First-principles data

Compound  Space group  Functional  Result
CuGaP2Cl4  Ccce  r2SCAN+rVV10  electron effective mass m* 7.90 m₀
ZnPt2Y3  P4/mmm  r²SCAN  worst-axis ρ0λ 30.1 ×10⁻¹⁶ Ω m²
CsZnCmS3  Cmcm  r2SCAN+rVV10  separation of the two highest valence bands in the VBM spin channel 0.00 eV
FrNa2P  Pmmn  HSE06  computed bandgap 0.65 eV